## (001) InSnZr surface (Cmcm, no. 63), thickness t = 4.2 Å
PBEsol results
remark: doubtful
DOS within ~0.2 eV of EF: 0.524 states/eV per atom

## Al5As6In (C2, no. 5), Cd dopant on an In site (CdIn), substituted fraction x = 1/4
r²SCAN+SOC results
remark: doubtful: it includes the strain energy of another functional's geometry
substitution energy E_sub: 1.14 eV

## Br6IK (P-1, no. 2), neutral Br monovacancy (VBr) (next to 1 I), 24-atom cell, chemical potentials of the pure elements
r²SCAN results
defect formation energy: 0.99 eV

## Ag3Cu (P-6m2, no. 187)
HSE06 results
calculated bandgap: 0.00 eV

## GaSn2Y6 (P-62m, no. 189)
PBEsol results
DOS within ~0.2 eV of EF: 1.671 states/eV per atom
GH: 30.50 GPa
VRH Young's modulus: 78.45 GPa
elastic stiffness constant C11: 106.6 GPa
elastic stiffness constant C12: 45.77 GPa
elastic stiffness constant C13: 43.68 GPa

## C4Si3Ta (P3m1, no. 156), B dopant on a C site (BC) (site 3 of 4), substituted fraction x = 1/16
TPSS results
remark: doubtful: it includes the strain energy of another functional's geometry
substitution energy E_sub: 1.05 eV

## Br6MgSc2 (C2/m, no. 12), 2D sheet, N = 2 layers
optB88-vdW results
E_vac − EF: 4.08 eV

## (001) O4SrTe surface (Pbcn, no. 60), thickness t = 7.6 Å
r²SCAN+D3(BJ)-ATM results
ionization potential: 6.82 eV

## Ca4Cu (Pm-3m, no. 221), neutral O interstitial (O_i), cell size N_atoms = 40
MS-B86bl results
remark: doubtful
DOS within ~0.4 eV of EF: 0.885 states/eV per atom

## LaAu10Ag2 (P-1), neutral La interstitial, 26-atom cell
WC results
DOS within ~0.4 eV of EF: 0.353 states/eV per atom

## Nb3SnS6 (P6322), neutral Nb interstitial, 40-atom cell
mBEEF results
DOS within ~0.4 eV of EF: 0.304 states/eV per atom

## La5In3 (I4/mcm), (101) surface, 11.0 Å film
HISS results
remark: doubtful: it includes the strain energy of another functional's geometry
surface energy σ: 0.87 J/m^2

## PdSe4Sn (C2/m, no. 12)
SCAN+rVV10 results
volume: 23.4 Å³ per atom

## Co4GaInY4 (P4/m, no. 83)
PET-OMat-S (machine-learned potential) results
ΔEf: -0.31 eV atom⁻¹

## AlB2-type B2Sc (P6/mmm, no. 191), C dopant on a B site (CB), substituted fraction x = 1/16
r²SCAN results
substitution energy E_sub: 0.50 eV

## SrMgZn3O5 (Cm)
r²SCAN results
volume: 11.4 Å³ per atom

## Li7NbO6 (R3), neutral Li vacancy (site 2 of 3), 28-atom cell
r²SCAN results
M_tot per cell: 1 μB
largest local spin magnetic moment μ_spin: 0.473 μB

## Ag2BaO2 (I41/amd, no. 141)
PBEsol results
strong-absorption edge at α = 10 × 10⁴ cm⁻¹: 2.361 eV
reflectivity at 589 nm: 25.63 %
RI at 589 nm: 3.036
optical extinction coefficient at a wavelength of 589 nm: 0.201
RI at 193 nm: 1.603
optical extinction coefficient at a wavelength of 193 nm: 1.279

## BaH6IrNa (F-43m, no. 216), Mn dopant on an Ir site (MnIr), substituted fraction x = 1/4
r²SCAN results
a: 7.764 Å
average nearest-neighbor distance at the 6-coordinate dopant site: 1.649 Å
change in average atomic volume: -0.802 %

## KNi2P2Sb2 (Immm, no. 71)
r²SCAN results
ΔEf: -0.30 eV atom⁻¹

## Ga5As4Sb (I-4), (100) surface, 13.6 Å film
r²SCAN results
average nearest-neighbor distance: 2.485 Å
extent of the slab's atomic coordinates along the surface normal: 12.74 Å
shortest interatomic distance: 2.418 Å

## CdMgS8Zn6 (P-42m, no. 111), neutral Zn monovacancy (VZn) (site 1 of 3), cell size N_atoms = 32
SOGGA results
remark: doubtful: the moment doesn't fit the electron count, so bands are partly filled on this k-mesh
M_tot per cell: 1.174 μB
largest local spin magnetic moment μ_spin: 0.168 μB

## K2Li2SeTe (P4mm, no. 99), neutral Se-on-Te antisite (SeTe), 48-atom cell, chemical potentials of the pure elements
rev-vdW-DF2 results
remark: doubtful: it includes the strain energy of another functional's geometry
defect formation energy: -0.47 eV

## BaHo2O5Pd (P4/mbm, no. 127)
r²SCAN results
net magnetic moment μ: 0.89 μB per atom

## GeSi2Sn (P2/m, no. 10), Sb dopant on a Si site (SbSi) (next to 1 Ge and 3 Si), substituted fraction x = 1/16
HSE06 results
remark: doubtful
substitution energy E_sub: 0.52 eV

## Cu3Ni (R-3m, no. 166), Au dopant on a Cu site (AuCu) (site 3 of 4), dopant: Au, 16.7%
vdW-DF-cx results
DOS within ~0.4 eV of EF: 0.708 states/eV per atom

## MoO6Sr3 (R-3, no. 148), neutral native Sr interstitial (Sr_i), cell size N_atoms = 40
revTPSS results
M_tot per cell: 2 μB
largest local spin magnetic moment μ_spin: 0.721 μB

## Ga8SSe5Te2 (P1, no. 1), Bi dopant on a Te site (BiTe) (site 2 of 2), substituted fraction x = 1/4
LDA results
remark: doubtful: the moment doesn't fit the electron count, so bands are partly filled on this k-mesh
M_tot per cell: 0.556 μB
largest local spin magnetic moment μ_spin: 0.246 μB

## CsMgInAs2 (C2/m), neutral As vacancy (3-fold site), 30-atom cell, from the pure elements
LDA results
remark: doubtful: it includes the strain energy of another functional's geometry
defect formation energy: 1.57 eV

## Ag5BaMg5Sr (Pmmm, no. 47)
SevenNet-0 (machine-learned potential) results
volume: 24.4 Å³ per atom

## C3GeSi4 (Pm, no. 6)
PET-OMat-S (machine-learned potential) results
ΔEf: 0.09 eV atom⁻¹

## Na3O4Sb (P4122, no. 91)
GW (G0W0@r²SCAN) results
calculated bandgap: 4.83 eV